Calculations on an O atom (bonded to 3 Ga at 1.83 to 1.97 Å) in amorphous In-Ga-Zn oxide (In:Ga:Zn = 1:4:1) (defect-free, quenched sample 6) with r2SCAN (remark: such values missed their lab check; a learned potential made the glass) yield a ¹⁷O quadrupolar coupling constant C_Q of 5.82 MHz and an EFG asymmetry parameter η of 0.43.

Calculations on Si3H8 adsorbed on Si-terminated tetragonal MoSi2(112) precovered with 6.5 Br per nm² (1.24 nm² cell) with rev-vdW-DF2 (remark: this method missed its lab check on clean surfaces; the surface itself rearranges; the layer has a lower arrangement that the search missed) yield a surface binding energy of the adsorbate, Eb (negative if bound) of -0.44 eV and a shift in adsorption energy vs. the clean surface (positive if weaker) of 0.11 eV.

With LC-ωPBE-D3(BJ)/SMD//B3LYP-D4, we obtain for the cleavage of the Si–Cl bond in the Si(SiH3)3–Cl cluster model of halogen-etched silicon by HF2⁻ in aqueous solution (associative attack at 1 molar etchant, with 4 more water molecules included explicitly) (remark: this method missed its lab check; no saddle was found, so a constrained structure stands in for it) a Gibbs free energy of the first transition state (Si-F bond formation) relative to the separated reactants at 25 °C of 29.4 kJ/mol and a Gibbs free energy of TS2 (Si–Cl bond cleavage) relative to the separated reactants at 25 °C of -5.6 kJ/mol.

Calculations on polar orthorhombic (Pca21) HfO2 with Sc on 12.5% of the cation sites and compensating vacancies on 3.12% of the O sites (Hf28Sc4O62 SQS (one configuration), (001) film strained biaxially by -2%, collective polarization reversal, o-t-o path) with LDA (remark: not checked against measurements; the tetragonal structure is distorted) yield an activation barrier for ferroelectric switching of 46.3 meV per formula unit, an energy difference between the reversed and initial states at fixed dopant positions of 24.4 meV per formula unit and a spontaneous polarisation along c, taken as half the switched charge of 47.7 μC/cm².